DFT-r2SCAN run on B20 RuGe (P213), at 8 GPa finished: lattice parameter a = 4.795 Å, density ρ = 10.47 g/cm³, mean nearest-neighbour distance = 2.436 Å, d_min(Ru–first shell) = 2.436 Å, longest Ru bond length in the first coordination shell = 2.461 Å, ΔV/V0 = -3.777 %; vs measured: RuGe (cubic, P213) at ambient pressure: a = 4.85 Å